DFT results

We ran DFT-r2SCAN on Al$_3$IrZr$_2$ in R-3m and found that its incompressibility is 155 GPa. When Cu$_8$Mn in I4/mmm is calculated with DFT-r2SCAN, the incompressibility is 151 GPa.